Calculations on gaseous NiFCl (name: chlorofluoronickel) with ωB97X-D3(BJ) yield a Ni–F distance of 1.726 angstrom, a Ni–Cl distance of 2.054 angstrom and a chlorine–nickel–fluorine angle of 180 °. Calculations on gaseous NiFCl⁺ (quartet, cation of: chlorofluoronickel) with ωB97X-D3(BJ) (remark: a ground state's spin is unsure) yield a Ni–F distance of 1.667 angstrom, a Ni–Cl distance of 2.128 angstrom and a chlorine–nickel–fluorine angle of 179 °. With ωB97X-D3(BJ), we obtain for gaseous NiF(dmap)⁻ (doublet, anion of: (1-dimethylamino-2-propoxo)fluoronickel) a Ni–F distance of 1.888 angstrom, a Ni–O distance of 1.942 angstrom, a Ni–N distance of 2.142 angstrom, a fluorine–nickel–nitrogen angle of 103 °, a fluorine–nickel–oxygen angle of 171 ° and a nitrogen–nickel–oxygen angle of 86 °.